| Compound | System | Method | Remark | Density of states within about 0.2 eV of the Fermi level [states/eV per atom] | Energy relative to the unstrained cell [meV/atom] | Mean in-plane stress, positive in tension [GPa] |
|---|---|---|---|---|---|---|
| double perovskite MoCoBa2O6 | +2% biaxial strain in the (001) plane, other dimensions held | r²SCAN | doubtful: the cells may differ in a second way, such as a distortion that only some of them made, so their differences needn't come from the stated change | 0.312 | 0.725 | 4.619 |